Al vacancy near the interface of a Si<sub>3</sub>N<sub>4</sub> layer on the polar faces of Al<sub>0.25</sub>Ga<sub>0.75</sub>N, 3.9 Å into Al<sub>0.25</sub>Ga<sub>0.75</sub>N from interface 2, N-polarity (000-1) face of Al<sub>0.25</sub>Ga<sub>0.75</sub>N touching Si<sub>3</sub>N<sub>4</sub>, 4 bonds to N by hybrid DFT (HSE06) (remark: one site in one model; the defect moves or rebonds away from this site; this method missed its lab check) => isotropic N-14 hyperfine coupling of the atom with the most spin (charge state +2) 53.2 MHz
N on O's site near the interface of SiO2 on the polar faces of Al0.25Ga0.75N, 1.1 Å into the amorphous SiO2 from interface 1, the metal face, (0001), of Al0.25Ga0.75N against SiO2, at a site bonded to 1 Al + 1 Si by hybrid DFT (HSE06) (remark: one site in one model; this method missed its lab check) => isotropic N-14 hyperfine coupling of the atom with the most spin (charge state +2) 40.3 MHz
substitutional N on an O site near the amorphous SiO<sub>2</sub>/amorphous InGaZnO<sub>4</sub> interface, layer: amorphous InGaZnO<sub>4</sub>, distance from interface 1: 2.5 Å, bonded atoms: 1 Ga + 1 In + 1 Zn by hybrid DFT (HSE06) (remark: one site in one model; this method missed its lab check) => isotropic N-14 hyperfine coupling of the atom with the most spin (charge state +3) 19.8 MHz
Ga vacancy near the pseudomorphic Al<sub>0.25</sub>Ga<sub>0.75</sub>N/GaN(0001) interface, GaN (0001) Ga-face against Al<sub>0.25</sub>Ga<sub>0.75</sub>N, interface 1, 6.2 Å into GaN, site bonded to 4 N by hybrid DFT (HSE06) (remark: one site in one model; the defect moves or rebonds away from this site; this method missed its lab check) => isotropic N-14 hyperfine coupling of the atom with the most spin (charge state +2) 66.2 MHz
Ga vacancy with added 2 H near the interface of SiO2 on the polar faces of GaN, 3.3 Å from the SiO<sub>2</sub>/Ga-face GaN(0001) interface (interface 1), on the GaN side by hybrid DFT (HSE06) (remark: one site in one model; this method missed its lab check) => isotropic N-14 hyperfine coupling of the atom with the most spin (charge state 0) 31.6 MHz